DFT results

## Sb4Se3SI4 in Pm
r2SCAN+rVV10 results
calculated energy gap: 1.6 eV

## RbPdPaS3 in Cmcm
HSE06 results
calculated energy gap: 1.6 eV